| formula | space group | system | theory | remark | ⁶⁹Ga quadrupolar coupling constant CQ [MHz] | net unpaired spin inside the atomic Voronoi polyhedron [electrons] |
|---|---|---|---|---|---|---|
| wurtzite gallium mononitride | P6₃mc, no. 186 | P atom occupying a N lattice site neighboring a F atom occupying a N lattice site, charge +1, spin 1/2, about C1 symmetry, nucleus: Ga with 2 N at 1.92 Å and 1 P at 2.23 Å, with the most spin | PBEsol on HSE06 geometries | this charge is never the stable one | 40.1 | 0.280 |